formula, symmetry, case, functional, result
zinc-blende BP, F-43m, +1% uniaxial strain along [110], GFN1-xTB (tight binding), E_strained − E_unstrained 1.206 meV atom⁻¹; uniaxial stress σ (positive in tension) 3.199 GPa
Cd2Zn3S2Se3, R3m, biaxially strained by +2% in the (11-20) plane, DFT (PBEsol), E_strained − E_unstrained 6.242 meV atom⁻¹; average of the two in-plane principal stresses (tension taken as positive) 2.137 GPa